Simulation summary

crystal & space group & system & functional & remark & result \\
\hline
Mo₃Al₈ & C2/m & Ga incorporated on the Al sublattice (Ga_Al) (site 4 of 4), 1 out of 24 & LDA & doubtful: the average over energy may be far from the value at the Fermi level itself, and can even change the other way & near-Fermi-level density of states (DOS, window half-width ≈ 0.4 eV) 0.205 states/eV per atom \\
Hf₃Zr₂CN₄ & R3m & neutral missing Hf atom (V_Hf) (site 2 of 3), supercell of 30 atoms & PBEsol & - & near-Fermi-level density of states (DOS, window half-width ≈ 0.4 eV) 0.237 states/eV per atom \\
MgPdAuZn₅ & C2/m & - & HSE12s+SOC & - & near-Fermi-level density of states (DOS, window half-width ≈ 0.4 eV) 0.266 states/eV per atom \\
HgGeTe & P3m1 & Ga incorporated on the Hg sublattice (Ga_Hg), 11.1% Ga doping & HSEsol & - & near-Fermi-level density of states (DOS, window half-width ≈ 0.4 eV) 0.228 states/eV per atom \\
Sc₂CuGe₂ & C2/m & W incorporated on the Sc sublattice (W_Sc) (15-fold site), 1 out of 12 & r2SCAN+SOC & - & near-Fermi-level density of states (DOS, window half-width ≈ 0.4 eV) 0.458 states/eV per atom \\
WAl₅ & P6₃22 & - & r2SCAN-L & - & near-Fermi-level density of states (DOS, window half-width ≈ 0.4 eV) 0.192 states/eV per atom \\
NiBi2O6 & Pnnm & - & LDA & - & near-Fermi-level density of states (DOS, window half-width ≈ 0.4 eV) 0.303 states/eV per atom \\
alpha-YC₂ & - & Br incorporated on the C sublattice (Br_C), 1 out of 16 & optB88-vdW & - & near-Fermi-level density of states (DOS, window half-width ≈ 0.4 eV) 0.264 states/eV per atom \\
MgSc₂Si₂ & P4/mbm & Mn incorporated on the Sc sublattice (Mn_Sc), 1 out of 12 & mBEEF & - & near-Fermi-level density of states (DOS, window half-width ≈ 0.4 eV) 0.371 states/eV per atom; spin polarization around the Fermi energy 8.72 %; total spin moment ms of the cell 3.792 μ_B; maximum local spin moment 4.004 μ_B \\
Hf₆InN & R3̄ & neutral antisite In on the Hf sublattice (In_Hf), supercell of 32 atoms & r2SCAN & - & near-Fermi-level density of states (DOS, window half-width ≈ 0.4 eV) 0.720 states/eV per atom \\
ZrTa₅Mo₆ & C2/m & neutral antisite Zr on the Mo sublattice (Zr_Mo) (14-fold site), supercell of 24 atoms & HSE06 & - & near-Fermi-level density of states (DOS, window half-width ≈ 0.4 eV) 0.765 states/eV per atom \\
Ti₂BN & Cmcm & - & HSE06 & - & near-Fermi-level density of states (DOS, window half-width ≈ 0.4 eV) 0.278 states/eV per atom \\